cubic yttrium oxide, ($\mathrm{N_{O}}$ + $\mathrm{Ca_{Y}}$) complex, charge +1, spin 1/2, on the Y site with 6 O at a mean 2.28 Å, about C1 symmetry, nucleus: Y with 5 O at 2.21 to 2.33 Å and 1 N at 2.61 Å, 2.61 Å from the atom with the most spin / hybrid DFT (HSE06) (remark: the isotropic part lacks core polarization) / isotropic part of the ⁸⁹Y hyperfine tensor -8.76 MHz / Y-89 axial HFCC b (A∥ = a$_{iso}$ + 2b) -2.13 MHz